Calculated properties

Within DFT (r2SCAN), Cd2GeO4 [#55] (at the lattice parameters of Cd2SnO4) is found to have an elastic Debye temperature θD of 348.0 K. H2InCl5 [#1] was studied in r2SCAN+D3(BJ), where its atomic volume equals 23.7 Å^3/atom. Cd2SnS3 [Immm] was studied in hybrid DFT (HSE06) (remark: doubtful: it includes the strain energy of another functional's geometry), where its E_form equals -0.53 eV per atom. Ba3Mg3In2Ga [P-62m] was studied in SOGGA (remark: doubtful), where its N(E) within ~0.2 eV of EF equals 0.859 states/eV per atom.